Simulation summary

formula  system  method  remark  ¹⁷O NMR quadrupolar coupling parameter C_Q [MHz]
amorphous InGaZnO<sub>4</sub> with a low mass density of 5.53 g cm⁻³  O atom (bonded to 2 In and 1 Ga at 1.86 to 2.13 Å), pristine structure from quench run 2  HSE06 on r²SCAN geometries  such values missed their lab check; a learned potential made the glass  5.20